First-principles data

* amorphous SiO2 with 4.1×10¹⁴ OH/cm², isopropoxodimethylaluminium adsorbed on a full inhibitor layer of (dimethylamino)trimethylsilane (bound by SiMe3(NMe2) + H* → SiC3H9* + C2H7N; 2.8 per nm²), less one molecule per cell,, supercell area of 1.45 nm²: ωB97M-V//r2SCAN+rVV10 (remark: not checked against measurements; one patch of a glass that a learned potential made; the slab has a lower form) ΔE_ads for the molecularly adsorbed state (negative = stable) -1.15 eV
* breaking of the Si–O linkage by HF in water for phosphosilicate glass modeled as the SiF3-OPO(OH)2 cluster, microsolvated by 3 extra waters, 1 mol/L etchant, associative route: PBE0-D3(BJ)/SMD//B3LYP-D4 (remark: this method missed its lab check) Gibbs energy ΔG at 25 °C of the third intermediate (an adduct) referenced to infinitely separated reactants -18.3 kJ mol⁻¹, G(TS4) − G(separated reactants) for Si–O cleavage with H transfer at 25 °C -24.5 kJ mol⁻¹, free energy of the product complex with respect to the isolated reactants at 25 °C -34.5 kJ mol⁻¹